- elementary step CH3C(C)CC(CH)CH2* + * → CH2C(C)CC(CH)CH2* + H* on Ru(10-15): RPBE//rev-vdW-DF2 forward barrier Ea,fwd, referenced to the adsorbed reactant 0.66 eV
- a 4-atom W cluster on bare AlN(10-10), lowest form found, unreacted with the surface: DFT-PBEsol (remark: the same calculation in r2SCAN+rVV10 missed its lab check) energy per atom to break the cluster up completely into isolated adatoms on the surface 2.17 eV, ΔE for detaching one adatom to infinite separation on the surface 2.59 eV, ΔE per atom relative to bulk metal 3.01 eV, per-atom atomisation energy of the adsorbed cluster into gas-phase atoms, leaving the clean slab 6.13 eV, fragmentation energy, N → 2 + 2 atoms, both fragments adsorbed 2.21 eV
- monoclinic HfO2 (space group P21/c), interstitial H next to interstitial N, net spin 1 μB at charge +1 and 0 μB at charge 0, in a metastable form at charge +1: r²SCAN + one-dimensional multiphonon theory with HSE06 coupling (remark: one charge is never the lowest (negative U); the host also self-traps holes; from an extrapolated curve; such values missed their lab check badly, and real capture can be far faster) σp (direct multiphonon, 300 K, q = 0) 6.1e-16 cm²
- (0001)-oriented wurtzite Al0.67Sc0.33N between short-circuited silicon-terminated NiSi2(111) electrodes, 8 cation planes thick, ordered alloy with zigzag chains of the rarer cation, fluorite-type NiSi2 strained to fit the film, abrupt single-domain model, polarized from bottom to top, with one N vacancy in the outermost layer at the bottom interface, one per 83 Å², neutral cell, planes counted from the interface that the polarization points away from: r²SCAN+rVV10 (remark: not checked against measurements) average atoms-in-molecules (AIM) charge per cation in cation layer 7 2.23 e, average atoms-in-molecules (AIM) charge per cation in cation layer 8 2.16 e
- Al0.67Sc0.33N (wurtzite), La content 16.7% of cation sites, (0001) film, -3% biaxial strain, one Al24Sc16La8N48 SQS, single-domain: r²SCAN+rVV10 (remark: not checked against measurements) e33 1.64 C/m2, e31 -0.77 C/m2, e15 -0.91 C/m2, substrate-clamped piezoelectric coefficient (e31,f) -1.59 C/m2
- gaseous P(iPr)Cl2, name: dichloro(isopropyl)phosphine: ωB97M-V without VV10//ωB97X-D3(BJ) permanent dipole moment (PDM) 2.38 D
- reaction Ni(tmeda)Cl2* → NiCl2* + tmeda* on Ni-terminated δ-Ni2Si(100) (axes b < a < c), tmeda: tetramethylethylenediamine: harmonic transition-state theory on optB88-vdW//rev-vdW-DF2 (remark: the same calculation in rev-vdW-DF2 missed its lab check on barriers; the path may rise further; only an estimate, as no saddle converged) log10(k1/s⁻¹), forward step, T = 200 °C 11.4, log10(k1/s⁻¹), forward step, T = 300 °C 11.7, log10(k1/s⁻¹), forward step, T = 400 °C 11.9, log10 of the reverse rate constant in s⁻¹ at 300 °C, per site at unit coverages -1.9, log10 of the reaction probability per incident gas molecule at 300 °C 0.0
- unsupported 4-cation-layer ZrO2 (110) slab cleaved from the centrosymmetric orthorhombic Pbcn phase, Miller indices referred to a 5.0 × 5.6 × 5.2 Å cell, clean surface: r²SCAN+rVV10 (remark: not checked against measurements; the Pbcn crystal isn't quite a minimum; it may have no barrier to the lower form; only metastable; the k-mesh can miss a band edge) two-surface average ionization energy (IE) 6.20 eV, depth of the conduction band minimum below the vacuum level, averaged over both faces 1.98 eV, theoretical bandgap energy (counting any surface states) 4.22 eV